{"compound": "germanium (100) surface in the 2×1 reconstruction with one chlorine atom at each end of every dimer", "system": "etch step (*Ge)2(*GeCl)GeCl + Br2(g) → (*Ge)2GeBrCl + *GeBrCl (Br2 breaking the Ge-Ge dimer bond), periodic slab with a lateral area of 1.28 nm²", "method": "transition-state theory on HSE06-D3(BJ)//r2SCAN+rVV10", "remark": "r2SCAN+rVV10 missed its lab check on barriers; a lower path may exist", "log₁₀[r(1 Torr, 25 °C)/s⁻¹] for reaction from the gas phase (r per free site)": -2.4, "log₁₀[r(1 Torr, 250 °C)/s⁻¹] for reaction from the gas phase (r per free site)": -0.5, "log₁₀[r(1 Torr, 600 °C)/s⁻¹] for reaction from the gas phase (r per free site)": 0.6, "log10 of the rate constant in s⁻¹ for passage from the adsorbed state through the TS at 25 °C": 4.1, "log10 of the rate constant in s⁻¹ for passage from the adsorbed state through the TS at 250 °C": 7.5, "log10 of the rate constant in s⁻¹ for passage from the adsorbed state through the TS at 600 °C": 9.3}
{"compound": "fluorinated monoclinic HfO2(-111), with 18.3 F per nm²", "system": "ligand transfer F* + NbCl5 → Cl* + NbFCl4, which hands Cl to a top Hf atom (originally bonded to 5 F and 3 O), 1.31 nm² cell", "method": "transition-state theory on ωB97M-V//r2SCAN+rVV10", "remark": "r2SCAN+rVV10 missed its lab check on barriers; a higher saddle may lie on the way; the products lie above the transition state; the starting site has a lower form; the surface is metastable, as it has a lower form", "log10 of the rate of passing over the activation barrier in s⁻¹ per available site, gas reactant at 1 Torr, 150 °C": 1.4, "log10 of the rate of passing over the activation barrier in s⁻¹ per available site, gas reactant at 1 Torr, 250 °C": 1.0, "log10 of the rate of passing over the activation barrier in s⁻¹ per available site, gas reactant at 1 Torr, 350 °C": 0.7, "lg(k/s⁻¹) at 150 °C, reactant already adsorbed": 3.5, "lg(k/s⁻¹) at 250 °C, reactant already adsorbed": 5.2, "lg(k/s⁻¹) at 350 °C, reactant already adsorbed": 6.3}
{"compound": "H/Si(001)-(2×1), H-covered everywhere but the reaction site", "system": "reaction AsH3(g) → AsH2* + H* (dissociative adsorption) at the two atoms of one dimer (bare Si and bare Si), 2.36 nm² slab cell", "method": "transition-state theory on HSE06-D3(BJ)//r2SCAN+rVV10", "remark": "r2SCAN+rVV10 missed its lab check on barriers", "log10 of the gas-surface reaction rate in s⁻¹ per free site at a reactant gas pressure of 1 Torr and 800 °C": 4.6, "log10 of the gas-surface reaction rate in s⁻¹ per free site at a reactant gas pressure of 1 Torr and 1000 °C": 4.3, "common logarithm of the rate constant in s⁻¹ for the adsorbed reactant to cross the barrier at 400 °C": 9.2, "common logarithm of the rate constant in s⁻¹ for the adsorbed reactant to cross the barrier at 600 °C": 10.0, "common logarithm of the rate constant in s⁻¹ for the adsorbed reactant to cross the barrier at 800 °C": 10.5, "common logarithm of the rate constant in s⁻¹ for the adsorbed reactant to cross the barrier at 1000 °C": 10.8}
{"compound": "otherwise H-covered Si0.5Ge0.5(001)-2×1, strained to the lattice of Si (−2.0%)", "system": "reaction SiHCl3(g) → SiHCl2* + Cl* (dissociative adsorption) at the two atoms of one dimer (bare Si and bare Si), 2.36 nm² cell", "method": "transition-state theory on HSE06-D3(BJ)//r2SCAN+rVV10", "remark": "r2SCAN+rVV10 missed its lab check on barriers; one random arrangement of the alloy", "log10 of the gas-surface reaction rate in s⁻¹ per free site at a reactant gas pressure of 1 Torr and 400 °C": 3.2, "log10 of the gas-surface reaction rate in s⁻¹ per free site at a reactant gas pressure of 1 Torr and 600 °C": 2.8, "log10 of the gas-surface reaction rate in s⁻¹ per free site at a reactant gas pressure of 1 Torr and 800 °C": 2.6, "log10 of the gas-surface reaction rate in s⁻¹ per free site at a reactant gas pressure of 1 Torr and 1000 °C": 2.5, "common logarithm of the rate constant in s⁻¹ for the adsorbed reactant to cross the barrier at 400 °C": 10.0, "common logarithm of the rate constant in s⁻¹ for the adsorbed reactant to cross the barrier at 600 °C": 10.4}
{"compound": "amorphous SiO2 with 4.1 × 10¹⁴ Si-CH3 groups/cm²", "system": "etch step (*O)3Si(CH3) + H2O(g) → (*O)2Si(CH3)(OH) + *OH (H2O breaking the Si-O back bond), at the Si atom initially coordinated to three O at 1.61, 1.64 and 1.66 Å and one C at 1.84 Å, breaking the 1.66 Å bond, 1.45 nm² supercell", "method": "transition-state theory on r2SCAN+rVV10", "remark": "this method missed its lab check on barriers; may include the release of crowding strain; one patch of a glass that a learned potential made; one site of one small amorphous model", "log₁₀[r(1 Torr, 25 °C)/s⁻¹] for reaction from the gas phase (r per free site)": -16.2, "log₁₀[r(1 Torr, 250 °C)/s⁻¹] for reaction from the gas phase (r per free site)": -8.2, "log₁₀[r(1 Torr, 600 °C)/s⁻¹] for reaction from the gas phase (r per free site)": -3.8, "log10 of the rate constant in s⁻¹ for passage from the adsorbed state through the TS at 25 °C": -12.8, "log10 of the rate constant in s⁻¹ for passage from the adsorbed state through the TS at 250 °C": -2.4, "log10 of the rate constant in s⁻¹ for passage from the adsorbed state through the TS at 600 °C": 3.2}
{"compound": "clean TiN(100)", "system": "reaction Si2H6 → SiH3* + SiH3* (dissociative adsorption), 1.16 nm² slab cell", "method": "transition-state theory on RPBE//r2SCAN+rVV10", "remark": "r2SCAN+rVV10 missed its lab check on barriers", "log10 of the gas-surface reaction rate in s⁻¹ per free site at a reactant gas pressure of 1 Torr and 300 °C": -5.3, "log10 of the gas-surface reaction rate in s⁻¹ per free site at a reactant gas pressure of 1 Torr and 400 °C": -4.4}
{"compound": "bilayer-stepped 4H-SiC(000-1), otherwise H-saturated", "system": "reaction SiH3CH3(g) → SiH2CH3* + H* (dissociative adsorption) at two neighbouring atoms of a step's edge (bare Si and bare Si), 2.62 nm² slab cell", "method": "transition-state theory on rev-vdW-DF2//r2SCAN+rVV10", "remark": "r2SCAN+rVV10 missed its lab check on barriers; a barrierless path may exist; a spin crossing wasn't calculated; a structure isn't fully relaxed; its electronic state is in doubt", "log10 of the gas-surface reaction rate in s⁻¹ per free site at a reactant gas pressure of 1 Torr and 1100 °C": 3.6, "log10 of the gas-surface reaction rate in s⁻¹ per free site at a reactant gas pressure of 1 Torr and 1350 °C": 3.5, "log10 of the gas-surface reaction rate in s⁻¹ per free site at a reactant gas pressure of 1 Torr and 1600 °C": 3.5}
{"compound": "β-Si3N4(0001) with NH2 and NH coverages of 6.0 and 6.0 nm⁻²", "system": "etch step (*N)2(*NH)SiF + HF(g) → (*N)2SiF2···*NH2 (HF adding across the Si-N back bond (to *NH); biaxially strained by +2%), periodic slab with a lateral area of 1.56 nm²", "method": "transition-state theory on r2SCAN+rVV10", "remark": "this method missed its lab check on barriers", "log₁₀[r(1 Torr, 25 °C)/s⁻¹] for reaction from the gas phase (r per free site)": -6.9, "log₁₀[r(1 Torr, 250 °C)/s⁻¹] for reaction from the gas phase (r per free site)": -3.0, "log₁₀[r(1 Torr, 600 °C)/s⁻¹] for reaction from the gas phase (r per free site)": -0.9, "log10 of the rate constant in s⁻¹ for passage from the adsorbed state through the TS at 25 °C": -5.5, "log10 of the rate constant in s⁻¹ for passage from the adsorbed state through the TS at 250 °C": 1.7, "log10 of the rate constant in s⁻¹ for passage from the adsorbed state through the TS at 600 °C": 5.5}
{"compound": "hydroxylated α-Al2O3 substrate, (0001) face, bridging OH site density 15.3 nm⁻²", "system": "reaction O-AlMe2* + H2O → O-AlMe(OH)* + CH4 (co-reactant's ligand exchange; following O-H* + AlMe3 → O-AlMe2* + CH4; the grafted Al is bonded to one O and one OH of the surface), 1.37 nm² slab cell", "method": "transition-state theory on rev-vdW-DF2//r2SCAN+rVV10", "remark": "r2SCAN+rVV10 missed its lab check on barriers", "log10 of the gas-surface reaction rate in s⁻¹ per free site at a reactant gas pressure of 1 Torr and 100 °C": 2.7, "log10 of the gas-surface reaction rate in s⁻¹ per free site at a reactant gas pressure of 1 Torr and 200 °C": 2.4, "log10 of the gas-surface reaction rate in s⁻¹ per free site at a reactant gas pressure of 1 Torr and 300 °C": 2.3, "log10 of the gas-surface reaction rate in s⁻¹ per free site at a reactant gas pressure of 1 Torr and 400 °C": 2.2, "common logarithm of the rate constant in s⁻¹ for the adsorbed reactant to cross the barrier at 100 °C": 5.0, "common logarithm of the rate constant in s⁻¹ for the adsorbed reactant to cross the barrier at 200 °C": 6.4}
{"compound": "clean Si(001)-2×1 with a single Ga atom immediately beneath the site", "system": "reaction SiH2Cl2(g) → SiHCl2* + H* (dissociative adsorption) at the two atoms of one dimer (bare Si and bare Si), 2.36 nm² slab cell", "method": "transition-state theory on RPBE//r2SCAN+rVV10", "remark": "r2SCAN+rVV10 missed its lab check on barriers", "log10 of the gas-surface reaction rate in s⁻¹ per free site at a reactant gas pressure of 1 Torr and 400 °C": -2.3, "log10 of the gas-surface reaction rate in s⁻¹ per free site at a reactant gas pressure of 1 Torr and 600 °C": -1.4, "log10 of the gas-surface reaction rate in s⁻¹ per free site at a reactant gas pressure of 1 Torr and 800 °C": -0.8, "log10 of the gas-surface reaction rate in s⁻¹ per free site at a reactant gas pressure of 1 Torr and 1000 °C": -0.4}
{"compound": "clean (-111)-oriented slab of monoclinic ZrO2", "system": "etch step NF3(g) → 2 F (each on 1 Zr) + F (on 2 Zr) + N (on 1 O), which forms NO, where the NO is held as a cation (NF3 breaking its N-F bond), lateral cell area of 1.33 nm²", "method": "transition-state theory on HSE06-D3(BJ)//r2SCAN+rVV10", "remark": "not checked against measurements", "log10 of the rate of passing over the activation barrier in s⁻¹ per available site, gas reactant at 1 Torr, 25 °C": -3.4, "log10 of the rate of passing over the activation barrier in s⁻¹ per available site, gas reactant at 1 Torr, 250 °C": -1.3, "log10 of the rate of passing over the activation barrier in s⁻¹ per available site, gas reactant at 1 Torr, 600 °C": 0.1, "lg(k/s⁻¹) at 25 °C, reactant already adsorbed": 2.1, "lg(k/s⁻¹) at 250 °C, reactant already adsorbed": 6.4, "lg(k/s⁻¹) at 600 °C, reactant already adsorbed": 8.8}
{"compound": "clean Si(001)-2×1, with one As atom just under the site", "system": "reaction GeH4(g) → GeH3* + H* (dissociative adsorption) at the two atoms of one dimer (bare Si and bare Si), 2.36 nm² cell", "method": "transition-state theory on r2SCAN+rVV10", "remark": "this method missed its lab check on barriers", "log10 of the gas-surface reaction rate in s⁻¹ per free site at a reactant gas pressure of 1 Torr and 400 °C": 2.4, "log10 of the gas-surface reaction rate in s⁻¹ per free site at a reactant gas pressure of 1 Torr and 600 °C": 2.6, "log10 of the gas-surface reaction rate in s⁻¹ per free site at a reactant gas pressure of 1 Torr and 800 °C": 2.7, "log10 of the gas-surface reaction rate in s⁻¹ per free site at a reactant gas pressure of 1 Torr and 1000 °C": 2.8, "common logarithm of the rate constant in s⁻¹ for the adsorbed reactant to cross the barrier at 400 °C": 9.4, "common logarithm of the rate constant in s⁻¹ for the adsorbed reactant to cross the barrier at 600 °C": 10.1}
{"compound": "β2(2×4) reconstruction of otherwise bare GaAs(001)", "system": "reaction H2(g) + CH3* → H* + CH4(g) (exchange with a surface group; the molecule's H atom bonds to the surface group's C atom, and the rest of the molecule stays on the surface) at a surface Ga atom at the trench's edge, neighbouring As capped by H, 2.55 nm² simulation cell", "method": "transition-state theory on ωB97M-V//r2SCAN+rVV10", "remark": "not checked against measurements", "log10 of the gas-surface reaction rate in s⁻¹ per free site at a reactant gas pressure of 1 Torr and 400 °C": -14.1, "log10 of the gas-surface reaction rate in s⁻¹ per free site at a reactant gas pressure of 1 Torr and 550 °C": -10.8, "log10 of the gas-surface reaction rate in s⁻¹ per free site at a reactant gas pressure of 1 Torr and 700 °C": -8.5}
{"compound": "H-precovered Si0.75Ge0.25(001)-(2×1), reaction site excepted, under −1.0% epitaxial strain to match Si", "system": "reaction SiHCl3(g) → SiHCl2* + Cl* (dissociative adsorption) at the two atoms of one dimer (bare Ge and bare Ge), 2.36 nm² slab cell", "method": "transition-state theory on RPBE//r2SCAN+rVV10", "remark": "r2SCAN+rVV10 missed its lab check on barriers; one random arrangement of the alloy", "log10 of the gas-surface reaction rate in s⁻¹ per free site at a reactant gas pressure of 1 Torr and 400 °C": -4.9, "log10 of the gas-surface reaction rate in s⁻¹ per free site at a reactant gas pressure of 1 Torr and 600 °C": -3.5, "log10 of the gas-surface reaction rate in s⁻¹ per free site at a reactant gas pressure of 1 Torr and 800 °C": -2.5, "log10 of the gas-surface reaction rate in s⁻¹ per free site at a reactant gas pressure of 1 Torr and 1000 °C": -1.9}
{"compound": "H-terminated AlN(0001)-(2×2) with N adatoms", "system": "reaction Ga(CH3)3(g) + H* → Ga(CH3)2* + CH4(g) (exchange with a surface group; the molecule's C atom bonds to the surface group's H atom, and the rest of the molecule stays on the surface) at a surface N adatom, 1.00 nm² slab cell", "method": "transition-state theory on rev-vdW-DF2//r2SCAN+rVV10", "remark": "not checked against measurements; a higher saddle may lie on the way", "log10 of the gas-surface reaction rate in s⁻¹ per free site at a reactant gas pressure of 1 Torr and 1100 °C": -1.6, "log10 of the gas-surface reaction rate in s⁻¹ per free site at a reactant gas pressure of 1 Torr and 1350 °C": -1.1, "log10 of the gas-surface reaction rate in s⁻¹ per free site at a reactant gas pressure of 1 Torr and 1600 °C": -0.8, "common logarithm of the rate constant in s⁻¹ for the adsorbed reactant to cross the barrier at 1100 °C": 7.5, "common logarithm of the rate constant in s⁻¹ for the adsorbed reactant to cross the barrier at 1350 °C": 8.3, "common logarithm of the rate constant in s⁻¹ for the adsorbed reactant to cross the barrier at 1600 °C": 8.9}
{"compound": "hydroxylated β-Ga2O3 substrate, (010) face, OH site density 5.8 nm^-2 (terminal) and 5.8 nm^-2 (bridging)", "system": "reaction O-H* + GaMe3 → O-GaMe2* + CH4 (first ligand exchange), 1.37 nm² slab cell", "method": "transition-state theory on r2SCAN+rVV10", "remark": "this method missed its lab check on barriers", "log10 of the gas-surface reaction rate in s⁻¹ per free site at a reactant gas pressure of 1 Torr and 200 °C": 3.3, "log10 of the gas-surface reaction rate in s⁻¹ per free site at a reactant gas pressure of 1 Torr and 300 °C": 2.6, "log10 of the gas-surface reaction rate in s⁻¹ per free site at a reactant gas pressure of 1 Torr and 400 °C": 2.2, "common logarithm of the rate constant in s⁻¹ for the adsorbed reactant to cross the barrier at 100 °C": 4.1, "common logarithm of the rate constant in s⁻¹ for the adsorbed reactant to cross the barrier at 200 °C": 6.0, "common logarithm of the rate constant in s⁻¹ for the adsorbed reactant to cross the barrier at 300 °C": 7.2}